DFT results

| compound | symmetry | case | method | remark | result |
|---|---|---|---|---|---|
| HfZr2S3Te3 | Cm | +1.2% biaxial strain in the (001) plane | r²SCAN+D3(BJ) | - | density of states within about 0.2 eV of the Fermi level 0.143 states/eV per atom; energy relative to the unstrained cell 2.454 meV/atom; mean in-plane stress, positive in tension 1.290 GPa |
| TiCoCu | I4mm | at 7.5 GPa | r2SCAN | - | density of states within about 0.2 eV of the Fermi level 0.603 states/eV per atom; mean Fermi velocity 2.681 10⁵ m/s; spin polarisation near the Fermi level -46.45 %; largest spin moment on one atom 1.171 μB |
| GaAlCs2S4 | No. 5 | - | LDA | - | formation energy -1.27 eV/atom |
| NbV2TiO8 | No. 10 | at 2.5 GPa | MS-B86bl | - | calculated band gap 0.00 eV |
| PdCo3 | No. 187 | - | WC | - | formation energy 0.08 eV/atom |
| Al2Mo5 | C2/m | - | PBEsol | - | formation energy -0.11 eV/atom |
| InV3 | No. 123 | - | HSE06 | without LO-TO splitting | highest zone-center phonon frequency 302 cm-1 |
| Lu2La2SiGeO | No. 63 | - | SevenNet-l3i5 (machine-learned potential) | - | formation energy -1.45 eV/atom |